Calculated properties

wurtzite Al$_{0.75}$Sc$_{0.25}$N doped with 16.7% La on the cation sites, (0001)-oriented film at +1% biaxial strain, single Al$_{28}$Sc$_{12}$La$_8$N$_{48}$ special quasirandom structure; r2SCAN+rVV10 (remark: not checked against measurements); lattice constant a: 3.397 Å; lattice constant c: 5.151 Å